Computed values

PbCdSeTe(112̄0) surface (R3m), 8.5 Å thick film by DFT-PBE (remark: doubtful: it includes the strain energy of another functional's geometry) => surface energy σ 0.14 J/m²
CdZn4SSe4 (Imm2), (100) surface, 6.1 Å film by PBE+D3 (remark: doubtful: it includes the strain energy of another functional's geometry) => surface energy σ 0.62 J/m²
VNbO₄(100) surface (P4̄2₁m), 7.0 Å thick film by CHGNet 0.3.0 (machine-learned potential) => surface energy σ 0.66 J/m²
cotunnite-type BaH₂(100) surface, 6.6 Å thick film by vdW-DF-cx (remark: doubtful: it includes the strain energy of another functional's geometry) => surface energy σ 0.57 J/m²
Ni₃Fe(100) surface (Pmmn), 4.0 Å thick film by DFT-PBEsol => surface energy σ 2.33 J/m²
BeVMn (Ama2), (010) surface, 3.9 Å film by MACE-MPA-0 (machine-learned potential) => surface energy σ 2.50 J/m²
tetragonal CrB (I41/amd), (110) surface, 4.1 Å film by DFT-PBEsol => surface energy σ 3.33 J/m²
LiMg₂(101̄0) surface (R32), 7.9 Å thick film by DFT (LDA) (remark: doubtful: it includes the strain energy of another functional's geometry) => surface energy σ 0.86 J/m²
ZnSe(110) surface, 4.0 Å thick film by DFT-PBE => surface energy σ 0.30 J/m² [lab value: surface energy = 0.6 J/m² ((110) face, fracture energy, fracture experiments)]
RbAuO₂(100) surface (Cmcm), 4.7 Å thick film by SevenNet-l3i5+D3(BJ) (machine-learned potential) => surface energy σ 0.28 J/m²
YSc₂N₃(110) surface (I4/mmm), 6.9 Å thick film by DFT-PBEsol => surface energy σ 1.12 J/m²
Ca2SbCl (P3m1), (11-20) surface, 11.4 Å film by DFT (LDA) (remark: doubtful: it includes the strain energy of another functional's geometry) => surface energy σ 0.56 J/m²
C40 CrSi₂(0001) surface, 12.7 Å thick film by DFT-PBEsol (remark: doubtful: it includes the strain energy of another functional's geometry) => surface energy σ 2.14 J/m²
In₂Ga₂AlP₅(112̄0) surface (R3m), 4.0 Å thick film by PET-OMat-S (machine-learned potential) => surface energy σ 0.52 J/m²
HfTiSi2 (Pmn21), (100) surface, 5.5 Å film by RPBE (remark: doubtful: it includes the strain energy of another functional's geometry) => surface energy σ 1.75 J/m²
CoMn(101̄0) surface (R3̄m), 3.5 Å thick film by PET-OMat-S (machine-learned potential) => surface energy σ 2.73 J/m²